{"compound": "L10 NiPd", "space_group": "P4/mmm", "system": "1 + 1 superlattice", "method": "PET-OMat-S (machine-learned potential)", "formation energy [eV/atom]": 0.02}
{"compound": "Na6ZnAlSn", "space_group": "Cm", "system": "1 + 1 superlattice", "method": "DFT-PBEsol", "remark": "doubtful: it includes the strain energy of another functional's geometry", "formation energy [eV/atom]": -0.01}